Formula  Space group  Functional  Energy relative to the P$\bar{3}$m1 phase [meV per atom]
La$_{2}$O$_{3}$  R$\bar{3}$c  DFT-LDA  69.76